First-principles data

When hexagonal Pd₂BiTe₂ (P6₃/mmc, hexagonal) is calculated with r2SCAN+rVV10, the elastic constant C11 is 96.5 GPa, the elastic constant C12 is 63.4 GPa, the elastic constant C13 is 37.0 GPa, the elastic constant C33 is 76.6 GPa and the elastic constant C44 is 27.4 GPa.

We ran r²SCAN on tetragonal In₅Rh₄Ru (P4/mmm, tetragonal) and found that its elastic constant C11 is 233 GPa, its elastic constant C12 is 154 GPa, its elastic constant C13 is 134 GPa, its elastic constant C33 is 254 GPa, its elastic constant C44 is 90.1 GPa and its elastic constant C66 is 93.2 GPa.

When rhombohedral Mn₃Ni₃S₈ (R3̄m, rhombohedral) is calculated with r²SCAN, the elastic constant C11 is 126 GPa, the elastic constant C12 is 43.4 GPa, the elastic constant C13 is 44.3 GPa, the elastic constant C33 is 150 GPa, the elastic constant C44 is 36.2 GPa and the elastic constant C14 is 7.0 GPa.

When monoclinic Cu₂SrF₈ (C2/m, monoclinic) is calculated with r2SCAN+rVV10, the elastic constant C44 is 13.2 GPa, the elastic constant C55 is 17.6 GPa, the elastic constant C66 is 5.9 GPa, the elastic constant C15 is -16.4 GPa, the elastic constant C25 is 7.0 GPa and the elastic constant C35 is -1.1 GPa.

When tetragonal Ni₉V₂Si (P4/mmm, tetragonal) is calculated with r²SCAN, the elastic constant C11 is 324 GPa, the elastic constant C12 is 188 GPa, the elastic constant C13 is 186 GPa, the elastic constant C33 is 325 GPa, the elastic constant C44 is 133 GPa and the elastic constant C66 is 143 GPa.

We ran r²SCAN on monoclinic IrNa₂Rb₂O₄ (P2₁/c, monoclinic) and found that its elastic constant C44 is 32.7 GPa, its elastic constant C55 is 28.0 GPa, its elastic constant C66 is 23.7 GPa, its elastic constant C15 is 14.4 GPa, its elastic constant C25 is -9.4 GPa and its elastic constant C35 is -1.0 GPa.

We ran r2SCAN+rVV10 on Li2C6H4O8S2·2H2O (P-1) and found that its elastic constant C45 is -8.6 GPa, its elastic constant C46 is -7.3 GPa and its elastic constant C56 is 6.6 GPa.

When monoclinic ZnAg₂Y₈ (C2/m, monoclinic) is calculated with r²SCAN, the elastic constant C44 is 33.5 GPa, the elastic constant C55 is 14.9 GPa, the elastic constant C66 is 30.2 GPa, the elastic constant C15 is 0.2 GPa, the elastic constant C25 is -1.3 GPa and the elastic constant C35 is -0.9 GPa.